{"formula": "Ge(100)-(2×1):Br with one Br per dimer atom", "case": "etch step (*Ge)2(*GeBr)GeBr + HBr(g) → (*Ge)(*GeBr)GeBr2 + *GeH (HBr breaking the Ge-Ge back bond), 1.28 nm² slab model", "xc": "transition-state theory on r²SCAN+rVV10", "remark": "this method missed its lab check on barriers; a higher saddle may lie on the way; a lower path may exist", "log10 reaction rate (s⁻¹ per free site, from gas, 1 Torr, 25 °C)": -23.1, "log10 reaction rate (s⁻¹ per free site, from gas, 1 Torr, 250 °C)": -12.1, "log10 reaction rate (s⁻¹ per free site, from gas, 1 Torr, 600 °C)": -6.1, "log₁₀ of the surface reaction rate constant k (s⁻¹) from the adsorbed state at 25 °C": -17.4, "log₁₀ of the surface reaction rate constant k (s⁻¹) from the adsorbed state at 250 °C": -5.1}
{"formula": "alpha-quartz O2Si", "case": "Ge-C pair (Ge_Si–C_O), charge -1, spin 1/2, about C1 symmetry, nucleus: O with 2 Si at 1.61 to 1.62 Å, 3.53 Å from the atom with the most spin", "xc": "r²SCAN on HSE06 geometries", "remark": "in a test radical the isotropic part was over 25% off the all-electron value", "a_iso(¹⁷O) [MHz]": -3.79, "axial component of the ¹⁷O hyperfine tensor, (A∥ − A_iso)/2 [MHz]": -0.82}
{"formula": "Ba-doped polar orthorhombic Hf0.75Zr0.25O2 (Pca2₁) with Ba on 3.12% of cation sites and charge-compensating vacancies on 1.56% of O sites", "case": "unstressed, disorder represented by a single Hf23Zr8BaO63 quasirandom cell", "xc": "r²SCAN+rVV10", "mean static relative permittivity at constant strain": 22.2, "static dielectric constant for E ∥ a (long axis), clamped cell": 19.9, "static relative permittivity εr along the b axis at constant strain": 23.2, "static dielectric constant along the polar c axis at fixed strain": 23.4}
{"formula": "(-211) twin boundary in monoclinic ZrO2", "xc": "DFT (r2SCAN)", "remark": "a lower structure may exist", "r_max of interstitial sites (site centre to nearest nucleus) [Å]": 2.25}
{"formula": "amorphous TiO2 surface bearing 4.1 OH groups per nm²", "case": "reaction C6H6N* + H2O → aniline + OH* at a full inhibitor layer of aniline (bound by aniline + OH* → C6H6N* + H2O; 2.7 per nm²), in-plane cell area 1.46 nm², pressure of the gas 10 Pa", "xc": "transition-state theory on rev-vdW-DF2//r²SCAN+rVV10", "remark": "r2SCAN+rVV10 missed its lab check on layers' densities and losses; a lower path may exist; one patch of a glass that a learned potential made", "Arrhenius parameter Ea for the rate constant from the adsorbed state at 250 °C [eV]": 0.39, "decadic logarithm of the rate coefficient in s⁻¹ for reaction out of the adsorbed state at 250 °C": 8.8, "log kb (base 10, backward reaction, s⁻¹) at 250 °C": 5.6, "log10 of the reactive sticking probability at 250 °C": -2.9}
{"formula": "B–Ar pair (neutral atoms, isolated)", "case": "lowest-energy electronic state found", "xc": "scalar-relativistic r²SCAN", "E(HOMO) at a distance of 0.3 Å [eV]": -1.92, "E(HOMO) at a distance of 0.35 Å [eV]": -2.17, "E(HOMO) at a distance of 0.4 Å [eV]": -2.28, "E(HOMO) at a distance of 0.45 Å [eV]": -2.32, "E(HOMO) at a distance of 0.5 Å [eV]": -2.30, "E(HOMO) at a distance of 0.6 Å [eV]": -3.85}
{"formula": "zincblende BN", "case": "Ni dopant on a B site (Ni_B), energetically preferred configuration in each charge state", "xc": "hybrid DFT (HSE06)", "remark": "it may have changed its form; not checked against measurements", "strain-induced shift in formation energy for the lowest-energy defect orientation, uniaxial stress along [110], +1% strain, q = -1, EF = E_VBM [meV]": -293}
{"formula": "amorphous InGaZnO4 (cooled at 270 K/ps)", "case": "O atom (bonded to 2 In and 2 Ga; to 1 In and 2 Ga without the defect; 3.32 Å from the defect) at interstitial H (charge -1; as a hydroxyl; nearest metals Ga at 2.6 Å, Zn at 2.6 Å, Ga at 2.7 Å, Zn at 2.7 Å and In at 3.0 Å)", "xc": "HSE06 on r²SCAN geometries", "remark": "such values missed their lab check; a learned potential made the glass; it may ionize in a larger cell; metals trap two of the electrons, and in HSE06 such forms are almost never as stable as charge +1; includes a lasting rearrangement of the glass", "nuclear quadrupole coupling constant C_Q of ¹⁷O [MHz]": 2.36}